PBEsol gives the band of the bend of SiH bonded to three Si (the higher in wavenumber of 2 such; 2 modes per cell) at the reacting site after the step Si2H6(g) → SiH3* + SiH3* (at two bonded surface atoms (bare Ge and bare Ge)) on Si(110) with adsorbed H covering the rest of the surface (cell area 1.3 nm²) (remark: not checked against measurements; the product may have lower forms) an IR band intensity per simulation cell (electric field along the surface normal) of 0.0 km/mol.

PBEsol predicts that the band of the wag of CH2 bonded to C and Si (mixed with the rock of CH3 bonded to C; one mode per cell) at the reacting site after the step O-H* + Si(nPr)(OMe)3 → O-Si(nPr)(OMe)2* + MeOH on amorphous SiO2 surface with 4.1 OH groups per nm² (cell area 1.5 nm²) (remark: not checked against measurements; one small patch, and a learned potential made the glass; the product may have lower forms; rough, from few k-points) has a per-cell infrared absorption intensity summed over x and y in the surface plane of 26 km/mol.